First-principles data

GLLB-SC gives CuGaI<sub>4</sub> (I-4) (+2.25% (001) biaxial strain) a hole mass (harmonic mean over directions) of 0.718 m_e. RPBE gives ScSi<sub>2</sub>NbO<sub>8</sub> (I-4m2) (+1.2% (001) biaxial strain) a hole mass (harmonic mean over directions) of 2.299 m_e. DFT (PBEsol) gives InScO3 (R32) (remark: doubtful) a hole mass (harmonic mean over directions) of 1.384 m_e. DFT-LDA gives AlB3As4 (P-43m) a hole mass (harmonic mean over directions) of 0.226 m_e. rev-vdW-DF2 gives WMoO<sub>6</sub> (P2<sub>1</sub>/m) a hole mass (harmonic mean over directions) of 1.742 m_e. DFT-LDA predicts that Mg<sub>4</sub>TeSe<sub>3</sub> (R3m) (-2% (0001) biaxial strain) has a hole mass (harmonic mean over directions) of 0.425 m_e, an energy relative to the unstrained cell of 5.779 meV/atom and a mean in-plane stress, positive in tension of -1.706 GPa. DFT (PBE) gives ZrGeSi<sub>2</sub>O<sub>8</sub> (P3) (under 8 GPa) (remark: doubtful) a hole mass (harmonic mean over directions) of 3.073 m_e. DFT (PBE) gives Ge3Si7 (Cm) (-2.4% uniaxial strain along [010], other dimensions held) (remark: doubtful: the gap is so narrow that the bands may be inverted) a hole mass (harmonic mean over directions) of 0.182 m_e. DFT (r2SCAN) predicts that Li<sub>5</sub>SbO (F-43m) (using the Li<sub>5</sub>BiO cell parameters) has a hole mass (harmonic mean over directions) of 0.314 m_e. DFT (PBEsol) gives Mg<sub>3</sub>Zn<sub>5</sub>S<sub>4</sub>Se<sub>4</sub> (Pm) a hole mass (harmonic mean over directions) of 0.389 m_e. optB88-vdW predicts that SrPbPI (R3m) has a hole mass (harmonic mean over directions) of 0.817 m_e. PW91 gives YScGaN<sub>3</sub> (P3m1) (using the YScInN<sub>3</sub> cell parameters) a hole mass (harmonic mean over directions) of 0.610 m_e. DFT (PBE) gives scandium(III) fluoride (Pnma) (remark: doubtful) a hole mass (harmonic mean over directions) of 3.652 m_e. r2SCAN+rVV10 gives Tl3VSe4 (I-43m) (remark: doubtful) a hole mass (harmonic mean over directions) of 0.861 m_e. DFT (r2SCAN) gives TaVO<sub>5</sub> (P2<sub>1</sub>/m) (uniaxial strain ∥ [100]: -3%, transverse dimensions constant) a hole mass (harmonic mean over directions) of 2.226 m_e, an energy relative to the unstrained cell of 12.50 meV/atom and a uniaxial stress, positive in tension of -12.14 GPa. PW91 predicts that columbite-type tin(IV) oxide (under 6 GPa) (remark: doubtful) has a hole mass (harmonic mean over directions) of 2.157 m_e. PBEsol+D3 gives a freestanding sheet of In<sub>2</sub>SeS (uniaxial ΔL/L<sub>0</sub> = +4% along the in-plane direction orthogonal to a shortest lattice vector) (remark: doubtful) a hole mass (harmonic mean over directions) of 2.538 m_e. PBE+D3 predicts that AlB<sub>3</sub>N<sub>4</sub> (Imm2) (under 4 GPa) (remark: doubtful) has a hole mass (harmonic mean over directions) of 1.121 m_e. GLLB-SC predicts that Sn2S3Se (P3m1) has a hole mass (harmonic mean over directions) of 0.605 m_e. rVV10 gives GeScSb3S7 (P3m1) a hole mass (harmonic mean over directions) of 0.941 m_e, a shear modulus (Hill average) of 22.93 GPa, a Young's modulus (Hill average) of 57.98 GPa, an elastic constant C11 of 97.48 GPa and an elastic constant C12 of 32.19 GPa. DFT-LDA gives CsRbSnF6 (P3m1) (-1% biaxial strain in the (10-10) plane) (remark: doubtful) a hole mass (harmonic mean over directions) of 1.808 m_e. DFT-LDA predicts that WMoTe<sub>4</sub> (P-6m2) (under 3 GPa) has a hole mass (harmonic mean over directions) of 1.203 m_e. DFT (PBEsol) gives BeZnS<sub>2</sub> (R3m) (+3% (0001) biaxial strain) a hole mass (harmonic mean over directions) of 0.621 m_e, an energy relative to the unstrained cell of 15.73 meV/atom and a mean in-plane stress, positive in tension of 4.836 GPa. rVV10 predicts that PdPtSe4O10 (P-1) (remark: doubtful) has a hole mass (harmonic mean over directions) of 1.581 m_e.